First-principles data

Crystal & Symmetry & Case & Method & Remark & Result \\
\hline
MgAg4Sn & F-43m & on the lattice of MgCu4Sn & r²SCAN & doubtful & electronic DOS in a window of about ±0.2 eV centered on the Fermi energy 0.120 states/eV per atom \\
TaTiW₂ & No. 47 & - & optB88-vdW & - & electronic DOS in a window of about ±0.2 eV centered on the Fermi energy 1.266 states/eV per atom; avg. Fermi velocity v_F 4.386 10⁵ m/s \\
PtCoNi₆ & No. 123 & - & PW91 & - & electronic DOS in a window of about ±0.2 eV centered on the Fermi energy 1.418 states/eV per atom; spin polarization around the Fermi energy -71.52 %; highest spin moment of any atom 1.801 Bohr magnetons \\
ScTaO₂Te₂ & No. 156 & - & PBE+D3(BJ) & - & electronic DOS in a window of about ±0.2 eV centered on the Fermi energy 0.662 states/eV per atom \\
WVCN & No. 10 & - & PBE & - & electronic DOS in a window of about ±0.2 eV centered on the Fermi energy 0.316 states/eV per atom \\
HgAl₅ & No. 187 & cell parameters taken from HgGa₅ & PBEsol & - & electronic DOS in a window of about ±0.2 eV centered on the Fermi energy 0.432 states/eV per atom \\
Rb₄Cd₂CS₂ & No. 123 & - & AM05 & - & electronic DOS in a window of about ±0.2 eV centered on the Fermi energy 0.674 states/eV per atom \\
NbWO₅ & No. 38 & - & vdW-DF-cx & - & electronic DOS in a window of about ±0.2 eV centered on the Fermi energy 0.461 states/eV per atom \\
ordered LiAgSnSb₁.₅As₀.₅ & No. 42 & - & PBEsol & - & electronic DOS in a window of about ±0.2 eV centered on the Fermi energy 0.179 states/eV per atom \\
Zr₂InS₃ & No. 164 & 0.5 GPa & r2SCAN+rVV10 & - & electronic DOS in a window of about ±0.2 eV centered on the Fermi energy 0.445 states/eV per atom \\
Mg₂Al₅ & No. 139 & under uniaxial strain of -1.2% in the [110] direction & PBEsol & - & electronic DOS in a window of about ±0.2 eV centered on the Fermi energy 0.387 states/eV per atom; E_strained − E_unstrained 0.336 meV atom⁻¹; tension-positive uniaxial stress -0.904 GPa \\
ordered PdGe₀.₅Si₀.₅ & No. 31 & +0.75% (001) biaxial strain & LDA & - & electronic DOS in a window of about ±0.2 eV centered on the Fermi energy 0.230 states/eV per atom; E_strained − E_unstrained 1.140 meV atom⁻¹; average in-plane stress (σ_xx + σ_yy)/2 (tensile > 0) 1.617 GPa \\